Task: estimate the r²SCAN+rVV10 result for hydroxylated monoclinic ZrO2(-111), with 4.5 bridging OH per nm², after adsorbing 6.0 HF per nm² (1.33 nm² cell) (remark: a rebuilt layer, which a real surface needn't reach).
Answer: q_H from Bader charge analysis, averaged over added H with 1 O in the first coordination shell 0.64 e and average H–O bond length of added H bonded to 1 O 0.981 Å

Task: estimate the r²SCAN on r²SCAN+rVV10 geometries result for an F atom (bonded to Ti of the surface) of adsorbed atomic F on TiSi2(001) (Strukturbericht C54, clean surface) (adsorbed at a surface density of 0.64 × 10¹⁴ per cm²) (remark: the thin slab distorts; the surface is metastable, as it has a lower form).
Answer: net Bader charge of the fluorine atom in the ground state -0.68 e, Bader charge of F with the core hole (hole charge included) -0.01 e and core-hole-induced increase in the adsorbate's Bader electron count (overestimates CT) 0.32

Q: What does harmonic transition-state theory on optB88-vdW//rev-vdW-DF2 give for the reaction Ru(cod)(CO)* → Ru(cod)* + CO* on Ru(0001) (cod: 1,5-cyclooctadiene) (remark: the same calculation in rev-vdW-DF2 missed its lab check on barriers; an earlier saddle may be higher)?
A: The log10(kf/s⁻¹) at 200 °C is 10.2, the log10(kf/s⁻¹) at 300 °C is 10.6, the log10(kf/s⁻¹) at 400 °C is 10.9 and the lg(k_rev/s⁻¹) at 300 °C, site-normalised, unit coverages is 10.5.

Q: What does r²SCAN on r²SCAN+rVV10 geometries give for the reaction Ta-O + NH3 → Ta-NH2 + H-O of one molecule with one Ta-O bond in amorphous-phase Ta2O5 (typical-bond average, N = 3) (remark: barely checked against measurements; a learned potential made the glass; probably about 0.2 eV too low, to judge by coupled cluster on molecules; the search is unsure in glasses with a metal; at some sites the attacked bond doesn't fully break; at some sites a higher saddle may lie on the way)?
A: The reaction barrier measured from the free molecule and the empty glass is 1.99 eV.

Q: What does PBE0-D3(BJ)//ωB97X-D3(BJ) give for the gas-phase reaction Si(CH3)3(OCH3) + cyclo[OSiH2OSiH2OSiH2] → Si(CH3)3(OSiH2OSiH2OSiH2OCH3) (second reactant: a molecular model of a siloxane ring of three Si; surface modeled: silica) (remark: not checked against measurements)?
A: The activation enthalpy at 298 K relative to the separated reactants on the singlet surface is 91.1 kJ mol⁻¹.

Task: estimate the r²SCAN+rVV10 result for a free-standing (100) film of 4 cation layers cut from polar orthorhombic (Pca21) Hf0.5Zr0.5O2 (polar axis c, Hf and Zr in alternate planes, with 2 × (O replaced by 2 F) on each face per 26 Å² cell) (remark: not checked against measurements).
Answer: distance between cation planes 1 and 2, counting from the positively polarised side 2.645 Å, distance between cation planes 2 and 3, counting from the positively polarised side 2.623 Å and distance between cation planes 3 and 4, counting from the positively polarised side 2.651 Å

Q: What does HSE06-D3(BJ)//r²SCAN+rVV10 give for the reaction O-Hf(OMe)3* + H2S → O-Hf(OMe)2(SH)* + MeOH (co-reactant's ligand exchange; following O-H* + Hf(OMe)4 → O-Hf(OMe)3* + MeOH; the grafted Hf is bonded to one O and one OH of the surface) on α-cristobalite SiO2(101) surface with a single-silanol density of 4.9 nm⁻² (slab model with a 1.63 nm² lateral cell) (remark: r2SCAN+rVV10 missed its lab check on barriers)?
A: The Ea from the adsorbed state is 0.22 eV, the relative energy of the transition state (zero = separated reactants) is -0.19 eV, the reverse barrier from the adsorbed products is 0.41 eV and the maximum uphill energy along the full pathway through desorption, from any state to any later one is 0.79 eV.

Task: estimate the DFT (r2SCAN) result for antipolar orthorhombic (Pbca) HfO2 with Ba on 3.12% of the cation sites and compensating vacancies on 1.56% of the O sites (clamped to the polar phase's (111) plane at -2% biaxial strain, in its own lowest orientation, one quasi-random Hf31BaO63 cell) (remark: not checked against measurements).
Answer: smallest pseudocubic lattice constant 4.982 Å, intermediate pseudocubic lattice parameter 5.063 Å and longest cell edge in the pseudocubic setting 5.217 Å

Task: estimate the PBE0-D3(BJ) on r²SCAN+rVV10 geometries result for the reaction Si-O + HF → Si-F + H-O of one molecule with one Si-O bond in phosphosilicate glass (P/Si molar ratio 0.125, simulated as Si32P4O74) (lowest obtained in a survey of bonds of the same type) (remark: the same calculation in r2SCAN+rVV10 missed its lab check on reaction energies; the glass is a bond-switching model).
Answer: reaction energy relative to the gas-phase molecule and the pristine glass (negative = exothermic) -0.85 eV

Task: estimate the DFT (r2SCAN) result for the extrinsic stacking fault on (111) in Si [Fd-3m] (remark: not checked against measurements).
Answer: planar fault energy 41.8 mJ/m² and unrelaxed fault energy 46.1 mJ/m²

Task: estimate the B2GP-PLYP-D3(BJ)//ωB97X-D3(BJ) result for the CFClI⁺ + Cl + 2e⁻ channel in electron ionization of gaseous CFCl2I (remark: this method's mean absolute error is over its lab check's limit).
Answer: thermodynamic energy threshold E_thr at 0 K 10.91 eV

Task: estimate the r²SCAN with semicore states result for an In atom (bonded to 6 O at 2.11 to 2.31 Å) in a-InGaZnO (In:Ga:Zn = 4:1:1) (pristine, quenched model 2) (remark: such values missed their lab check, which had only other elements; a learned potential made the glass).
Answer: nuclear quadrupole interaction constant C_Q(¹¹⁵In) 260 MHz

Task: estimate the r²SCAN + defect scattering theory result for a substitutional Cr dopant in cubic Ir [No. 225] (remark: spin-orbit coupling would change it; it's magnetic in only some functionals).
Answer: Δρ0/c in the dilute limit 1.59 μΩ cm per at.%

Q: What does r²SCAN on r²SCAN+rVV10 geometries give for intact adsorbed SiH2I2 on hydroxylated α-Al2O3(0001), with 15.3 bridging OH per nm² (coverage 0.73 per nm²)?
A: The vacuum-level shift upon adsorption (vs. the adsorbate-free surface) is 1.47 eV.

Q: What does ωB97M-V//r²SCAN+rVV10 give for the reaction O-H* + MoO2Cl2 → O-MoO2Cl* + HCl at a full inhibitor layer of ethanol (bound by EtOH + OH* → C2H5O* + H2O; 4.1 per nm²), less one molecule per cell, on amorphous TiO2 with 4.1 OH per nm² (1.46 nm² cell) (remark: not checked against measurements; one patch of a glass that a learned potential made)?
A: The ΔEr for non-interacting reactants going to non-interacting products is 0.27 eV.

Task: estimate the RPBE//r²SCAN+rVV10 result for the reaction SiH2Cl2(g) → SiHCl2* + H* (dissociative adsorption) at two neighbouring atoms of a step's edge (bare Si and bare Si) on 4H-polytype SiC, (000-1) surface with bilayer steps, remaining dangling bonds terminated by H (slab model with a 2.62 nm² lateral cell) (remark: not checked against measurements; a structure isn't fully relaxed; its electronic state is in doubt).
Answer: overall reaction energy, from the separated reactants to the product -2.22 eV